Calculated properties

At the r2SCAN meta-GGA level, m-phase Hf0.5Zr0.5O2 (P21/c) with a cerium content of 6.25% of all cations (clamped to the polar phase's (001) plane at +1% biaxial strain, in its own lowest orientation, one quasi-random Hf15Zr15Ce2O64 cell) (remark: not checked against measurements) shows a shortest edge of the pseudocubic cell of 5.129 Å, a middle edge of the pseudocubic cell of 5.276 Å and a longest edge of the pseudocubic cell of 5.339 Å. At the ωB97X-D3(BJ) level, the gas-phase oxidative addition Mo(CH2CHCH2)Cp(CO) + HI → MoH(CH2CHCH2)CpI(CO) shows a I-H distance (broken bond, in the product) of 2.78 Å, a I-H Mayer bond order (broken bond, in the product) of 0.00, a Mo-I distance (new bond in the product) of 2.81 Å, a Mo-I Mayer bond order (new bond in the product) of 0.87, a Mo-H distance (new bond in the product) of 1.68 Å and a Mo-H Mayer bond order (new bond in the product) of 0.87.